With WC, we obtain for an indium-on-zinc substitution in HfZnAl2 (P4/mmm, no. 123) (1 of 8 replaced) a density of electronic states g(E) within roughly 0.4 eV on either side of the Fermi level of 0.267 states/eV per atom.